Computed values

SrZnOTe in No. 186, (11-20)-oriented surface, 8.3 Å slab | HSE06 hybrid DFT | ionization potential 5.35 eV
GaAl2BP4 in P3m1, (11-20) surface, 3.7 Å film | HSE06 hybrid DFT | electron affinity 3.66 eV
MgGeNb2O8 in No. 8, molybdenum atom occupying a niobium lattice site (Mo_Nb) (site 2 of 2), 1 out of 8 | r2SCANh | theoretical gap between filled and empty levels 2.260 eV | net spin moment of the cell 1 μB | largest spin moment on one atom 0.494 μB
LaYbSe2S in No. 36 | DFT (PBEsol) | bulk modulus 70 GPa
Cs2Y2S3Te in P3m1, (11-20) surface, 8.3 Å film | r2SCAN+D3(BJ) (remark: doubtful: it includes the strain energy of another functional's geometry) | surface energy 0.57 J/m²
Al4NP3 in No. 8 | PET-MAD-S 1.6 (machine-learned potential) | energy of formation -0.76 eV per atom
Sn4SSe7 in Cm, sheet, 2 layers | r2SCAN+D3(BJ) (remark: doubtful) | ionization potential 6.28 eV
BaPtAl6 in P4/mmm | DFT (PBEsol) | density of states within about 0.4 eV of the Fermi level 0.284 states/eV per atom
Ge5Si in No. 12, (110)-oriented surface, 7.6 Å thick hydrogen-passivated film | HSE06 hybrid DFT | electron affinity 2.76 eV
Mg2Pd5PtB in No. 107 | DFT-LDA (remark: doubtful: it includes the strain energy of another functional's geometry) | energy of mixing from Mg2Pt6B and Mg2Pd6B in the Fm-3m structure -7.986 meV/atom
CaCo2Sb2 in No. 139 | HSE06 hybrid DFT (remark: doubtful: it includes the strain energy of another functional's geometry) | energy of formation -0.32 eV per atom
Ta2Ni3Ge in No. 194, (10-10)-oriented surface, 12.6 Å slab | r2SCAN meta-GGA | work function 4.43 eV
Ti2W2N3 in No. 139, carbon atom occupying a nitrogen lattice site (C_N) (next to 4 Ti and 2 W), 1 out of 15 | r2SCAN+SOC (remark: doubtful: it includes the strain energy of another functional's geometry) | substitution energy 1.21 eV
Nb6VPd in No. 139, (100)-oriented surface, 6.9 Å slab | DFT (PBEsol) | work function 4.49 eV
ScIn2Ga3N6 in No. 156 | HSE06 hybrid DFT | theoretical widest gap near the Fermi level 1.679 eV | theoretical gap between filled and empty levels 1.679 eV
TiNb2Ru6Al3 in No. 139, neutral ruthenium-on-niobium antisite defect (Ru_Nb), 24-atom host supercell, chemical potentials taken from the elemental phases | HSE06 hybrid DFT (remark: doubtful: it includes the strain energy of another functional's geometry) | defect formation energy 2.91 eV
Be2Cl3I in No. 8, neutral iodine-on-chlorine antisite defect (I_Cl) (site 2 of 3), cell size N_atoms = 36 | HSE06+D3 | mean outward shift of the defect site's first shell of neighbours 0.029 Å | largest shift of a host atom 0.187 Å
MgPb7Se8 in No. 12 | DFT (PBEsol) | mean electron mass 0.17 electron masses
CaAlAsO in No. 186, neutral aluminum self-interstitial (Al_i), cell size N_atoms = 32 | B1WC (remark: doubtful) | net spin moment of the cell 0.499 μB | largest spin moment on one atom 0.023 μB
Hf2VS4Te2, P substituting for S (next to 1 Hf and 2 V) in a sheet, 1 in 12 | HSE06 hybrid DFT (remark: doubtful: this k-mesh is coarse for a metal) | work function 6.01 eV
Co2WSi3 in No. 115, neutral cobalt monovacancy (V_Co), cell size N_atoms = 24 | mTASK | theoretical gap between filled and empty levels 0.000 eV
La2AsTe in R-3m | HSE06 hybrid DFT | density of states within about 0.4 eV of the Fermi level 0.347 states/eV per atom
In3AlN4 in No. 7, neutral nitrogen monovacancy (V_N) (site 2 of 4), 32-atom host supercell, chemical potentials taken from the elemental phases | DFT (PBEsol) | defect formation energy 1.90 eV
dolomite-type SrMgC2O6, germanium atom occupying a carbon lattice site (Ge_C), 1 out of 8 | DSH | theoretical widest gap near the Fermi level 8.643 eV | theoretical gap between filled and empty levels 8.643 eV
FeCo4Ni7 in No. 2 | SevenNet-0 (machine-learned potential) | lowest optical phonon at the zone centre (negative if imaginary) 113.4 cm⁻¹
ZrTiSiGe in Pm, (010) surface, 16.6 Å film | DFT (PBEsol) | work function 3.77 eV
La2PoH4 in No. 166, neutral polonium monovacancy (V_Po), 49-atom host supercell, chemical potentials taken from the elemental phases | r2SCAN+D3(BJ)-ATM | defect formation energy 3.51 eV
Ba2Pd4InSn3 in No. 115 | r2SCAN meta-GGA | density of states within about 0.4 eV of the Fermi level 0.568 states/eV per atom
Au5Ga2Ge2 in C2/m, (100) surface, 10.7 Å film | PET-OMAD-S (machine-learned potential) | surface energy 0.65 J/m²
In6ReSe7 in No. 1, distant dopant pair | HISS | theoretical widest gap near the Fermi level 1.253 eV | theoretical gap between filled and empty levels 1.253 eV
Pd3Se2 in Cmcm, S substituting for Se (8-fold site), 1 in 12 | r2SCAN meta-GGA | lattice constant a 3.565 Å | lattice constant b 12.30 Å | lattice constant c 7.804 Å | mean distance from the doped site to its 8 nearest neighbours 2.665 Å | change in volume per atom -0.758 %
LaHS2 in No. 11, (110)-oriented surface, 10.1 Å slab | DFT (PBEsol) | electron affinity 1.65 eV